First-principles data

compound & symmetry & method & remark & result \\
\hline
CuNi$_2$PdSc$_4$ & R$\bar{3}$m & HSE12s & - & theoretical band gap 0.00 eV \\
ZrTe & I41md & DFT-PBEsol & without LO-TO splitting & top optical phonon 216 cm-1 \\
CuLi$_2$KO$_2$ & I4/mmm & DFT-HSE06 & - & mean electron mass 0.81 m_e \\
AlMoTi$_2$ & P4/mmm & DFT-HSE06 & doubtful: it includes the strain energy of another functional's geometry & energy of formation -0.38 eV/atom \\